First-principles data

Calculations on Os2Al3Ga in C2 with r2SCAN yield an average distance from the Os site to its 10 nearest neighbors of 2.649 Å.